Within DFT-r2SCAN, a Zn atom (bonded to 3 O at 1.87 to 1.93 Å) in amorphous In-Zn oxide (In:Zn = 1:1) (defect-free, quenched sample 5) (remark: such values missed their lab check; a learned potential made the glass) is found to have an electric quadrupole interaction constant C_Q(⁶⁷Zn) of 51.3 MHz and an EFG tensor asymmetry of 0.23.